Computed values

monoclinic HfO$_{2}$ in P2$_{1}$/c, lanthanum-vacancy pair (LaHf–VO), O site with Hf coordination number 3 and average bond distance 2.08 Å, supercell moment 0 μB for charge +1, 1 μB for charge 0 by DD-r²SCAN + one-dimensional multiphonon theory with HSE06 coupling (remark: near or past the s-wave limit, so it only shows fast capture; such values missed their lab check badly, and real capture can be far faster) => direct nonradiative multiphonon electron capture cross section at T = 300 K, initial charge state +1 9.3e-16 cm²